Calculated properties

r2SCAN meta-GGA predicts that Mg3Zn2CdTe6 (space group P31m) has an average volume per atom of 32.2 Å3/atom.

PET-MAD-S 1.6 (machine-learned potential) predicts that WSnSi2O8 (space group I-4m2) has an average volume per atom of 10.6 Å3/atom.